DFT results

gas-phase ion-pair formation e⁻ + Hf(OMe)4(CO) → Hf(OMe)3(CO)⁺ + OCH3⁻ + e⁻; PBE0-D3(BJ)//ωB97X-D3(BJ) (remark: not checked against measurements); 0 K thermochemical limit for the reaction 8.44 eV
gas-phase dissociative ionization e⁻ + AlH(NEtMe) → Al(NEtMe)⁺ + H + 2 e⁻; B2GP-PLYP-D3(BJ)//ωB97X-D3(BJ) (remark: not checked against measurements); 0 K thermochemical limit for the reaction 9.44 eV
gas-phase dissociative ionization e⁻ + FeCpCl(CO)2 → FeCl(CO)2 + Cp⁺ + 2 e⁻; ωB97M-V//ωB97X-D3(BJ) (remark: not checked against measurements; a ground state's spin is unsure); 0 K thermochemical limit for the reaction 10.94 eV
gas-phase ion-pair formation e⁻ + GaH(OiPr) → Ga(OiPr)⁺ + H⁻ + e⁻; CCSD(T)//ωB97X-D3(BJ) (remark: not checked against measurements); 0 K thermochemical limit for the reaction 9.26 eV
the gas-phase dissociative ionization e⁻ + BMe(AsH3) → B(AsH3)⁺ + CH3 + 2 e⁻; PBE0-D3(BJ)//ωB97X-D3(BJ) (remark: not checked against measurements; a ground state's spin is unsure); 0 K thermochemical limit for the reaction 10.55 eV
the gas-phase dissociative electron attachment e⁻ + MoMeCl2 → MoCl2 + CH3⁻; B2GP-PLYP-D3(BJ)//ωB97X-D3(BJ) (remark: not checked against measurements); 0 K thermochemical limit for the reaction 2.53 eV
gas-phase ion-pair formation e⁻ + GeF4(SMe2) → GeF4⁻ + Me2S⁺ + e⁻; PBE0-D3(BJ)//ωB97X-D3(BJ) (remark: not checked against measurements); 0 K thermochemical limit for the reaction 7.45 eV
gas-phase O⁺ formation via e⁻ + VO → V + O⁺ + 2e⁻; CCSD(T)//ωB97X-D3(BJ) (remark: not checked against measurements; some of this molecule's thresholds have a large triples correction; a ground state's spin is unsure); 0 K thermochemical limit for the reaction 20.00 eV
gas-phase electron-impact dissociative ionization e + Si2H5Cl → SiH2Cl⁺ + SiH3 + 2e, parent molecule: chlorodisilane; r2SCAN-D4//ωB97X-D3(BJ) (remark: not checked against measurements); 0 K thermochemical limit for the reaction 11.04 eV
gas-phase ion-pair formation e⁻ + SnMe2(tBu) → SnMe(tBu)⁺ + CH3⁻ + e⁻; ωB97M-V//ωB97X-D3(BJ) (remark: not checked against measurements); 0 K thermochemical limit for the reaction 8.84 eV
the gas-phase dissociative electron attachment e⁻ + BF2Br → BFBr⁻ + F; B2GP-PLYP-D3(BJ)//ωB97X-D3(BJ) (remark: not checked against measurements); 0 K thermochemical limit for the reaction 5.57 eV
gas-phase ion-pair formation e⁻ + Hdmamp → dmamp⁺ (rearranged) + H⁻ + e⁻, parent molecule: 1-dimethylamino-2-methyl-2-propanol, dmamp: 1-dimethylamino-2-methyl-2-propoxyl radical; PBE0-D3(BJ)//ωB97X-D3(BJ) (remark: not checked against measurements); 0 K thermochemical limit for the reaction 8.48 eV
electron-impact fragmentation of WFCl3 gas into the cation WFCl2⁺ and the atomic anion Cl⁻; B2GP-PLYP-D3(BJ)//ωB97X-D3(BJ) (remark: not checked against measurements; a ground state's spin is unsure); 0 K thermochemical limit for the reaction 8.56 eV
dissociative electron ionisation of an isolated YFCl2 molecule giving neutral YFCl, Cl⁺ and 2 outgoing electrons; CCSD(T)//ωB97X-D3(BJ) (remark: not checked against measurements); 0 K thermochemical limit for the reaction 18.19 eV
gas-phase dissociative ionization e⁻ + GeCl3(OtBu) → GeCl2(OtBu) + Cl⁺ + 2 e⁻; ωB97M-V//ωB97X-D3(BJ) (remark: not checked against measurements); 0 K thermochemical limit for the reaction 16.85 eV
gas-phase H⁺ formation via e⁻ + NH → N + H⁺ + 2e⁻; PBE0-D3(BJ)//ωB97X-D3(BJ) (remark: not checked against measurements); 0 K thermochemical limit for the reaction 17.11 eV